DFT results

With MACE-MPA-0 (machine-learned potential), we obtain for a substitutional Mo impurity at the Mn site in Co₂FeMnNi₄ (P4̄m2) (1 out of 4) a substitution energy E_sub of 0.40 eV.

Calculations on AgCuI₄Mg (I4̄) with r²SCAN yield a mean atomic volume of 35.2 Å3/atom.

With GGA-PBEsol, we obtain for Co₁₆CuNi₃Ti₄ (P4̄3m) a density of states within about 0.4 eV of the Fermi energy of 1.322 states/eV per atom, a spin polarization near the Fermi level of -58.39 %, a maximum site-projected spin moment of 1.308 μB and a formation energy referenced to the F4̄3m phases of TiCo₄Cu and TiCo₄Ni of -0.488 meV/atom.

With GGA-PBEsol, we obtain for a substitutional vanadium impurity at the Hf site in As₄CaHfY₂ (P2/m) (1 out of 4) a substitution energy E_sub of 2.64 eV.

Calculations on the (110) surface of RuNiCuAl2 (I4mm) (8.4 Å film) with r²SCAN yield a WF of 4.84 eV.

Calculations on IrSiTa(110) surface (Pnma) (slab thickness = 9.7 Å) with GGA-PBEsol yield a surface energy σ of 3.04 J/m².

Calculations on Nb₅Ta₂ (I4/mmm) with MACE-MPA-0 (machine-learned potential) yield a lowest optical phonon frequency at Γ (imaginary shown as negative) of 29.23 cm⁻¹.

Calculations on AgAlCd₂S₄(100) surface (I4̄2m) (slab thickness = 8.6 Å) with HSE03 yield a calculated minimum direct energy gap of 2.316 eV.

Calculations on the (010) surface of TaNiGe (Pnma) (3.7 Å film) with r2SCAN+rVV10 yield a density of states within about 0.2 eV of the Fermi energy of 0.873 states/eV per atom.

With HSE, we obtain for a substitutional Si impurity at the Sn site in wurtzite-stannite Ag₂HgSe₄Sn (1 out of 4) a calculated widest gap in the density of states around EF of 0.596 eV and a calculated E_LUMO − E_HOMO of 0.596 eV.

With r2SCAN+D3(BJ), we obtain for In₂PdSc(110) surface (C2/m) (slab thickness = 4.5 Å) a WF of 4.02 eV.

With r²SCAN, we obtain for a substitutional Ga impurity at the Al site in Ag₆Al₂La (P4/mmm) (1 out of 8) a density of states within about 0.4 eV of the Fermi energy of 0.404 states/eV per atom.

Calculations on a two-dimensional crystal of MoNbSe₆W (Cm) (1-layer) with HSE06+D3(BJ) (remark: doubtful: it includes the strain energy of another functional's geometry) yield an enthalpy of formation of -0.58 eV per atom.

Calculations on the (10-10) surface of KN3 (R-3m) (10.7 Å film) with HSE yield a calculated energy gap of 2.85 eV.

With SOGGA, we obtain for AsB₂Nb₄Sn(112̄0) surface (P6̄m2) (slab thickness = 5.0 Å) (remark: doubtful: it includes the strain energy of another functional's geometry) a surface energy σ of 2.80 J/m².

Calculations on neutral antisite Ge on the Si sublattice (site 2 of 5) in ordered Ge₀.₁₂₅Si₀.₈₇₅ (Pmma) (32-atom simulation cell) with evGW0@PBEsol yield a calculated widest gap in the density of states around EF of 0.721 eV and a calculated E_LUMO − E_HOMO of 0.721 eV.

Calculations on neutral antisite Au on the La sublattice in AlAu₆La₂ (P3̄m1) (27-atom cell, chemical potentials of the pure elements) with GGA-PBEsol yield a formation energy of 3.28 eV.

Calculations on a two-dimensional crystal of OSbSe (C2) (layer count 3) with r2SCAN+D3(BJ) yield a cleaving energy of 0.40 J/m².

Calculations on AsCaGa₂O₇P (R3) with HSE yield a mean atomic volume of 15.1 Å3/atom.

With r²SCAN, we obtain for a substitutional Cl impurity at the Si site in B20 ruthenium monosilicide (1 out of 16) a substitution energy E_sub of 4.22 eV.

Calculations on a neutral Mg vacancy (next to 8 Mg, 2 Sc and 2 Zr) in Mg₃ScZr₂ (C2/m) (36-atom cell, chemical potentials of the pure elements) with WC (remark: doubtful: it includes the strain energy of another functional's geometry) yield a formation energy of 1.56 eV.

With GGA-PBEsol, we obtain for Al₅Cu(110) surface (Pmmm) (slab thickness = 9.0 Å) (remark: doubtful) a density of states within about 0.2 eV of the Fermi energy of 0.460 states/eV per atom.

Calculations on a substitutional Cd impurity at the Ag site (9-fold site) in alpha-magnesium silver antimonide (1 out of 8) with r²SCAN (remark: doubtful: the cells may differ in a second way, such as a distortion that only some of them made, so their differences needn't come from the stated change) yield a unit-cell parameter a of 9.085 Å, a c-axis length of 13.33 Å and a mean dopant-site bond length (CN = 9) of 3.040 Å.

With HSE12s, we obtain for CoFe₁₀Pd (C2/m) a calculated energy gap of 0.00 eV.